formula  symmetry  system  theory  remark  defect formation energy E^f for a mid-gap Fermi level [eV]
CuPt-ordered InGaP2  -  Si incorporated on the Ga sublattice, in the growth limit that most favours this defect  r2SCAN with HSE06 band edges  -  0.23
tetragonal Ba3Sn2  #96  B incorporated on the Sn sublattice, in the growth limit that most favours this defect  r2SCAN with HSE06 band edges  -  3.44
AgAuTeSe3  P21/m  I on Se's site, site 4f at 0.06 0.01 0.29, in the growth that favours it most  r2SCAN+rVV10 with HSE06 band edges  further charges may be stable  1.53
monoclinic Cu2HgSnSeS3  #8  Sn monovacancy, in the growth limit that most favours this defect  r2SCAN with HSE06 band edges  further charges may be stable  2.81
rhombohedral GST124  #160  Pm incorporated on the Sb sublattice, Wyckoff position 3a at (0, 0, 0.48), chemical potentials most favourable to the defect  r2SCAN+rVV10 with HSE06 band edges  -  0.56
2H-tungsten disulfide  -  P incorporated on the S sublattice, in the growth limit that most favours this defect  r2SCAN+rVV10 with HSE06 band edges  -  0.53
tetragonal ZnBeSi2N4  #82  Al incorporated on the Be sublattice, in the growth limit that most favours this defect  r2SCAN with HSE06 band edges  -  -0.41
tetragonal AgZn2AlTe4  #121  Mg incorporated on the Al sublattice, in the growth limit that most favours this defect  r2SCAN+rVV10 with HSE06 band edges  -  0.11
breyite (calcium metasilicate)  #2  O monovacancy, Wyckoff position 2i (0.41, 0.38, 0.41), at the chemical potential limit that most favours the defect  r2SCAN with HSE06 band edges  further charges may be stable  1.31
monoclinic Sr2CaMoO6  #14  Mo monovacancy, in the growth limit that most favours this defect  r2SCAN with HSE06 band edges  -  6.91
orthorhombic palladium disulfide  -  P incorporated on the S sublattice, in the growth limit that most favours this defect  r2SCAN+rVV10 with HSE06 band edges  -  0.96
tetragonal LiTlS  #129  S-on-Tl antisite defect, in the growth limit that most favours this defect  r2SCAN+rVV10 with HSE06 band edges  -  0.96
AlSb  F-43m  Sb vacancy, in the growth that favours it most  r2SCAN+rVV10 with HSE06 band edges  further charges may be stable  3.41
monoclinic CuGaTeS  #9  N incorporated on the Te sublattice, in the growth limit that most favours this defect  r2SCAN with HSE06 band edges  -  2.15
cubic Ba2PtZrO6  #225  Ba monovacancy, in the growth limit that most favours this defect  r2SCAN with HSE06 band edges  further charges may be stable  1.26
triclinic Mg4ZrN4  #2  Ce incorporated on the Zr sublattice, in the growth limit that most favours this defect  r2SCAN with HSE06 band edges  -  0.30
hexagonal cadmium sulfide  #186  S-on-Cd antisite defect, growth environment in which the defect forms most readily, lattice site 2b (1/3, 2/3, 0.25)  r2SCAN+rVV10 with HSE06 band edges  -  2.09
orthorhombic gold(III) oxide  #43  S incorporated on the O sublattice, 16b lattice site, (x, y, z) = (0.02, 0.33, 0.13), host decomposition phases as chemical reservoirs  r2SCAN with HSE06 band edges  -  5.06
cadmium tin phosphide chalcopyrite  -  interstitial Sn, in the growth limit that most favours this defect  r2SCAN+rVV10 with HSE06 band edges  further charges may be stable  3.04
Sr5Mo2N7  P-1  C on N's site, site 2i at 0.03 0.55 0.82, in the growth that favours it most  r2SCAN with HSE06 band edges  -  0.94
tetragonal BeCdSi2P4  #82  P monovacancy, in the growth limit that most favours this defect  r2SCAN with HSE06 band edges  -  1.92
diamond-cubic germanium  #227  Cr at an interstitial site, in the growth limit that most favours this defect  r2SCAN with HSE06 band edges  further charges may be stable  2.18
La2GeI2  R-3m  Zr on La's site, in the growth that favours it most  r2SCAN+rVV10 with HSE06 band edges  -  0.72
cuspidine (Ca4Si2O7F2)  -  Si monovacancy, Wyckoff site 4e at 0.23, 0.19, 0.63, growth conditions giving the lowest defect formation energy  r2SCAN with HSE06 band edges  -  4.75